Computed values

* LiVF6 (space group C2/m, No. 12): DFT (r2SCAN) static dielectric constant ε0 7.3
* Cs2NaIrCl6 (space group Fm-3m, No. 225), uniaxial [110] strain of +1.6%: r2SCAN+D3(BJ) static dielectric constant ε0 6.0
* K2NaLuF6 (space group I4/m), on the lattice of Rb2NaLuF6: DFT (PBEsol) static dielectric constant ε0 18.0
* Ca2CN2I2 (space group C2/m, No. 12): DFT (PBEsol) static dielectric constant ε0 6.8
* MgAl2O4 (space group Cmcm), +2.25% uniaxial strain along [100], other dimensions held: DFT (PBEsol) static dielectric constant ε0 17.1; vs measured: unstrained MgAl2O4 (spinel, Fd-3m): static permittivity 8.18 (single crystal, at 1 MHz, two-terminal with edge corrections)
* Ba3MoO6 (space group C2/m, No. 12), +1% (010) biaxial strain: DFT (PBEsol) static dielectric constant ε0 39.6
* BaScGeF (space group P4/nmm, No. 129), +2% (110) biaxial strain: DFT (r2SCAN) (remark: doubtful) static dielectric constant ε0 19.7
* Be2ZnCdTe4 (space group Pm): r2SCAN+D3(BJ)-ATM static dielectric constant ε0 9.6
* GaScAl2N4 (space group Cm, No. 8): DFT (PBEsol) static dielectric constant ε0 32.3
* CdHgZn3S5 (space group R3m, No. 160): DFT (PBEsol) (remark: doubtful) static dielectric constant ε0 11.3
* CdHOBr (space group P6_3mc, No. 186): r2SCAN+D3(BJ) static dielectric constant ε0 8.7
* BSbO4 (space group F-43m, No. 216): DFT (r2SCAN) static dielectric constant ε0 5.7